First-principles data

Crystal, Symmetry, Case, Functional, Result
BeSeO3·H2O, P212121, "N on O's site, site 4a at 0.09 0.09 0.08", DFT-HSE06, transition level ε(+/0) measured from the VBM 0.25 eV; transition level ε(+/0) measured down from the CBM 6.33 eV; transition level ε(0/−) measured from the VBM 2.32 eV; transition level ε(0/−) measured down from the CBM 4.26 eV
MgHgSi₂P₄, "I4̄, no. 82", Li dopant on a Hg site, DFT-HSE06, transition level ε(0/−) measured from the VBM 0.04 eV; transition level ε(0/−) measured down from the CBM 2.15 eV